With DFT (r2SCAN), we obtain for RbTe (P63/mmc) an enthalpy of formation of -1.0 eV per atom.
With DFT (r2SCAN), we obtain for MgGa2SnN4 (Pc) an enthalpy of formation of -0.6 eV per atom.
Calculations on Mo3Te3Br (No. 148) with r2SCAN+rVV10 yield an enthalpy of formation of -0.4 eV per atom.
With r2SCAN+U, we obtain for Sr2Co(SeO3)3 (P-1) an enthalpy of formation of -1.8 eV per atom.
With DFT (r2SCAN), we obtain for Ti2Pd3 (No. 63) an enthalpy of formation of -0.6 eV per atom.
Calculations on β-indium(II) selenide with r2SCAN+rVV10 yield an enthalpy of formation of -0.7 eV per atom. When InSe (phase not stated) is measured, the formation enthalpy is -118 kJ/mol (powder, 298.15 K, uncertainty 13 kJ/mol, auxiliary data not documented, oxygen combustion calorimetry).
Calculations on Li3V(PO4)2 (No. 12) with r2SCAN+U yield an enthalpy of formation of -2.6 eV per atom.
With DFT (r2SCAN), we obtain for Hg2CdS3 (No. 9) an enthalpy of formation of -0.4 eV per atom.